Task: estimate the SevenNet-0 (machine-learned potential) result for TiCoNiSi6 in P3m1.
Answer: elastic stiffness constant C$_{44}$ 48.08 GPa, Poisson's ratio (Voigt–Reuss–Hill average) 0.385, aggregate compressional wave velocity V$_{P}$ 6.931 km s⁻¹, transverse acoustic velocity v$_{T}$ in polycrystalline form 2.995 km s⁻¹ and elastic-constant Debye temperature T$_{D}$ 415.8 K